aluminium in Fm-3m, no. 225, Ag randomly substituted for Al, c = 5.8/100 per lattice site | DFT (PBEsol) | shortest distance from Ag to the nearest Ag: 2.90 Å | shortest distance from Ag to the nearest Al: 2.80 Å | shortest distance from Al to the nearest Al: 2.81 Å